compound & space group & case & theory & remark & result \\
\hline
triclinic Ag2ZnNiF6 & #2 & - & r2SCAN+U and HSE06 & - & low-frequency dielectric constant 8.6 \\
MgCd4S5 & I-4 & at 300 K & r2SCAN+rVV10 & - & frequency at 50% cumulative lattice thermal conductivity for 100 nm grains 37 cm^-1; frequency at 90% cumulative lattice thermal conductivity for 100 nm grains 78 cm^-1 \\
hexagonal AuGaO2 & #194 & temperature: 300 K & r2SCAN meta-GGA & - & lattice contribution to the thermal conductivity along a within one grain of size 100 nm 14 W/m-K; intragrain lattice thermal conductivity along b for a grain size of 100 nm 14 W/m-K; phonon thermal conductivity in the c direction inside one 100 nm grain 12 W/m-K \\
trigonal SrGeTeO6 & #149 & free carriers (electrons) & r2SCAN + SOC & - & absolute Seebeck coefficient S(T = 300 K) at doping level N = 1e+18 cm⁻³ -400 μV K⁻¹; absolute Seebeck coefficient S(T = 300 K) at doping level N = 1e+19 cm⁻³ -210 μV K⁻¹; absolute Seebeck coefficient S(T = 300 K) at doping level N = 1e+20 cm⁻³ -68 μV K⁻¹ \\
hexagonal caesium nickel chloride & #194 & - & r2SCAN+U+rVV10 & - & one-dimensional rms displacement of Cs atoms at 298 K 0.150 angstrom; one-dimensional rms displacement of Ni atoms at 298 K 0.115 angstrom; one-dimensional rms displacement of Cl atoms at 298 K 0.128 angstrom \\
Tl2PbZrS4 & C2/c & at 300 K & r2SCAN+rVV10 & - & third-order force as a percentage of the second-order force for classical thermal displacements 21; % of heat-carrying phonon scattering from 4ph processes 18; tunnelling contribution as a percentage of thermal conductivity 22 \\
monoclinic Ag2PtF8 & #12 & - & r2SCAN meta-GGA & without LO-TO splitting & highest Γ-point phonon frequency 586 cm^-1 \\
monoclinic Ca2RhTiO6 & #14 & temperature: 300 K & r2SCAN meta-GGA & - & third-order force as a percentage of the second-order force for classical thermal displacements 16; % of heat-carrying phonon scattering from 4ph processes 7; tunnelling contribution as a percentage of thermal conductivity 10 \\
monoclinic niobium(IV) oxide & #14 & free carriers (electrons) & HSE06 + SOC & - & maximum power factor per unit relaxation time (PF/τ) at 300 K 12 ×10¹⁰ W/(m K² s); maximum power factor per unit relaxation time (PF/τ) at 600 K 38 ×10¹⁰ W/(m K² s); maximum power factor per unit relaxation time (PF/τ) at 900 K 67 ×10¹⁰ W/(m K² s) \\
tetragonal CaAgScF6 & #102 & - & r2SCAN meta-GGA & - & maximum longitudinal piezoelectric stress coefficient 0.08 C/m2; maximum longitudinal piezoelectric coefficient d_33* 1.6 pC/N; maximum piezoelectric strain constant in shear 2.1 pC/N; magnitude of the hydrostatic piezoelectric strain constant 0.3 pC/N; effective g_33 along the optimum direction 28.0 mV m/N; highest electromechanical coupling constant K² (thickness mode) 0.1 % \\
tetragonal SrPtSi3 & #107 & - & PBEsol + SOC & - & ω_p (E ∥ a) 4.7 eV; Drude plasma energy ħω_p in the c direction 3.9 eV \\
Rh2O3(II)-type aluminium oxide & - & free carriers (electrons) & HSE06 + SOC & - & absolute Seebeck coefficient S(T = 300 K) at doping level N = 1e+18 cm⁻³ -367 μV K⁻¹; absolute Seebeck coefficient S(T = 300 K) at doping level N = 1e+19 cm⁻³ -180 μV K⁻¹; absolute Seebeck coefficient S(T = 300 K) at doping level N = 1e+20 cm⁻³ -52 μV K⁻¹ \\
Ba3SrTi4O12 & I4mm & - & r2SCAN meta-GGA & has imaginary modes & maximum imaginary frequency in the phonon spectrum (given as negative) -106 cm^-1; maximum phonon frequency 790 cm^-1 \\
D022 TaNi3 & I4/mmm & - & PBEsol + SOC & - & ω_p 4.3 eV; v_F,rms 0.46 ×10⁶ m/s; electron–phonon coupling-weighted log-average phonon energy ħω_log 20 meV; coupling-weighted RMS phonon energy 22 meV; λ⟨ω²⟩ 79 meV²; phonon energy ħω where cumulative λ(ω) reaches λ/2 22 meV \\
hexagonal PrAgSn & #186 & - & r2SCAN + SOC & The undoped crystal's own electrons and holes change the coefficient by 10 μV/K or more up to 10²⁰ per cm³ at 300 K, up to 10²⁰ at 600 K and up to 10²⁰ at 900 K, and the second set's often at heavier doping and lower temperature too. Those values, of which some even have their sign reversed, hang on the overlap, and on giving electrons and holes the same relaxation time. r2SCAN can close a real gap. In the DFT code and without spin-orbit coupling, HSE06 gives these bands no gap & intrinsic carrier concentration n_i at T = 300 K 2.5e+20 per cm³; intrinsic carrier concentration n_i at T = 600 K 2.8e+20 per cm³; intrinsic carrier concentration n_i at T = 900 K 3.5e+20 per cm³ \\
monoclinic BaSn2O3 & #15 & free carriers (electrons) & r2SCAN + SOC & - & absolute Seebeck coefficient S(T = 900 K) at doping level N = 1e+18 cm⁻³ -672 μV K⁻¹; absolute Seebeck coefficient S(T = 900 K) at doping level N = 1e+19 cm⁻³ -477 μV K⁻¹; absolute Seebeck coefficient S(T = 900 K) at doping level N = 1e+20 cm⁻³ -278 μV K⁻¹; absolute Seebeck coefficient S(T = 900 K) at doping level N = 1e+21 cm⁻³ -85 μV K⁻¹ \\